First-principles data

compound & space group & case & theory & specific surface energy [J/m^2] \\
\hline
CdMoN2 & P6_3mc, #186 & (10-13) facet & r2SCAN+rVV10 & 1.76 \\